SnMoTe4 (space group P2/m, monoclinic) by rev-vdW-DF2 → calculated density 6.983 g/cc, nearest-neighbor distance averaged over all atoms 2.772 angstrom, length of lattice vector a 6.147 angstrom, b-axis length 3.699 angstrom, c 7.618 angstrom, cell angle beta (conventional cell) 95.54 °
bcc elemental ruthenium by DFT-PBEsol → calculated density 12.23 g/cc, nearest-neighbor distance averaged over all atoms 2.612 angstrom, length of lattice vector a 3.016 angstrom, shortest interatomic distance involving Ru 2.612 angstrom [experimental value: Ru (P63/mmc): density 12.2 g/cm³ (at STP)]
WMoP2Br2 (space group P-6m2) by PBE+D3(BJ) → calculated density 7.731 g/cc, nearest-neighbor distance averaged over all atoms 2.538 angstrom, length of lattice vector a 3.196 angstrom, c 12.18 angstrom, average Br-site bond length (3 nearest neighbors) 2.630 angstrom
rock-salt rubidium fluoride (space group Fm-3m, cubic) by DFT-PBEsol → calculated density 3.932 g/cc, nearest-neighbor distance averaged over all atoms 2.805 angstrom, length of lattice vector a 5.609 angstrom, average Rb-site bond length (6 nearest neighbors) 2.805 angstrom [experimental value: density 3.86 g/cm³ (halite type), a = 5.64 Å (298 K)]
Lu3TaO7 (space group Cmmm, orthorhombic) by DFT-PBE → calculated density 9.502 g/cc, nearest-neighbor distance averaged over all atoms 2.078 angstrom, length of lattice vector a 7.268 angstrom, b-axis length 10.40 angstrom, c 3.782 angstrom, average distance from the Lu site to its first coordination shell 2.331 angstrom
iron thiochromite (space group Fd-3m, cubic), uniaxially strained by +1.2% along [110] by DFT-PBEsol → calculated density 4.179 g/cc, nearest-neighbor distance averaged over all atoms 2.260 angstrom, minimum first-shell coordination distance d_min of Fe 2.218 angstrom, first-shell Fe bond distance (max.) 2.225 angstrom, average transverse strain -0.370 % [experimental value: unstrained FeCr2S4 (daubréelite, Fd-3m): density 3.83 g/cm³]
Hg5Zn3S7Se (space group P3m1, trigonal) by DFT-PBE → calculated density 6.292 g/cc, nearest-neighbor distance averaged over all atoms 2.487 angstrom, length of lattice vector a 4.098 angstrom, c 27.27 angstrom, average Hg-site bond length (4 nearest neighbors) 2.582 angstrom
PbGe9 (space group Imm2) by DFT-r2SCAN → calculated density 5.854 g/cc, nearest-neighbor distance averaged over all atoms 2.482 angstrom, length of lattice vector a 4.092 angstrom, b-axis length 20.53 angstrom, c 5.813 angstrom, average Pb-site bond length (4 nearest neighbors) 2.679 angstrom
rhombohedral elemental bismuth by DFT-PBEsol → calculated density 10.08 g/cc, nearest-neighbor distance averaged over all atoms 3.079 angstrom, length of lattice vector a 4.525 angstrom, c 11.65 angstrom, average Bi-site bond length (6 nearest neighbors) 3.264 angstrom [experimental value: density 9.8 g/cm³ (native bismuth), a = 4.55, c = 11.86 Å (trigonal)]
PbSi3C2Ge2 (space group P3m1, trigonal) by rVV10 → calculated density 5.568 g/cc, nearest-neighbor distance averaged over all atoms 2.186 angstrom, length of lattice vector a 3.226 angstrom, c 15.24 angstrom, average distance from the Pb site to its first coordination shell 2.516 angstrom
CuAgAl (space group Pmmm, orthorhombic) by DFT-PBEsol → calculated density 6.281 g/cc, nearest-neighbor distance averaged over all atoms 2.572 angstrom, length of lattice vector a 2.852 angstrom, b-axis length 4.263 angstrom, c 4.314 angstrom, average Ag-site bond length (10 nearest neighbors) 2.631 angstrom
In2GeSnO7 (space group Cm, monoclinic) by DFT-PBE → calculated density 5.602 g/cc, nearest-neighbor distance averaged over all atoms 1.909 angstrom, b-axis length 9.115 angstrom, c 5.267 angstrom, cell angle beta (conventional cell) 101.2 °, average Sn-site bond length (4 nearest neighbors) 1.991 angstrom